{"compound": "orthorhombic Ti3MoB6", "space_group": "Amm2", "method": "r2SCAN", "density [g/cm³]": 5.49, "energy above competing phases [meV/atom]": 11, "cohesive energy [eV/atom]": 6.69, "states at Fermi level [per eV per atom]": 0.10}